DFT results

At the HSE06 level, InCuNi [Imma] (remark: doubtful: it includes the strain energy of another functional's geometry) shows an E$_f$ of 0.00 eV atom⁻¹.
At the HSE06 level, Pb$_3$PtLa$_2$ [Imm2] shows an E$_f$ of -0.61 eV atom⁻¹.
According to LDA, In6AlAs7 [R3m] (remark: doubtful: it includes the strain energy of another functional's geometry) has an E$_f$ of -0.23 eV atom⁻¹.
At the r2SCAN+rVV10 level, Cu$_3$Ni [Pm-3m] shows an E$_f$ of 0.02 eV atom⁻¹.